{"compound": "Mn6CoOs2", "space_group": "C2/m", "method": "DFT-r2SCAN", "modulus of rigidity (G) [GPa]": 72, "elastic modulus (E) [GPa]": 186}
{"compound": "Be₁₃Si₃B₆C₂", "space_group": "#217", "method": "DFT-r2SCAN", "modulus of rigidity (G) [GPa]": 200, "elastic modulus (E) [GPa]": 433}
{"compound": "Fe₂F₅", "space_group": "#2", "method": "r2SCAN+U", "modulus of rigidity (G) [GPa]": 25, "elastic modulus (E) [GPa]": 64}
{"compound": "Te2Se4", "space_group": "C2/m", "method": "r2SCAN+rVV10", "modulus of rigidity (G) [GPa]": 5, "elastic modulus (E) [GPa]": 14}
{"compound": "SrGdMnRhO6", "space_group": "P21", "method": "r2SCAN+U", "modulus of rigidity (G) [GPa]": 84, "elastic modulus (E) [GPa]": 217}
{"compound": "YAlCO", "space_group": "#186", "method": "DFT-r2SCAN", "modulus of rigidity (G) [GPa]": 108, "elastic modulus (E) [GPa]": 265}
{"compound": "GaCr₂TiN₂", "space_group": "#194", "method": "DFT-r2SCAN", "modulus of rigidity (G) [GPa]": 124, "elastic modulus (E) [GPa]": 304}
{"compound": "Be₂AlPN₄", "space_group": "#82", "method": "DFT-r2SCAN", "modulus of rigidity (G) [GPa]": 169, "elastic modulus (E) [GPa]": 405}
{"compound": "Mg₂CoO₄", "space_group": "#65", "method": "r2SCAN+U", "modulus of rigidity (G) [GPa]": 95, "elastic modulus (E) [GPa]": 231}
{"compound": "NaAgFe₂S₄", "space_group": "#7", "method": "DFT-r2SCAN", "modulus of rigidity (G) [GPa]": 13, "elastic modulus (E) [GPa]": 37}
{"compound": "T′-neodymium cuprate", "method": "r2SCAN+U", "modulus of rigidity (G) [GPa]": 68.8, "elastic modulus (E) [GPa]": 179}
{"compound": "Ga₄SnSb₂Se", "space_group": "#121", "method": "r2SCAN+rVV10", "modulus of rigidity (G) [GPa]": 31, "elastic modulus (E) [GPa]": 79}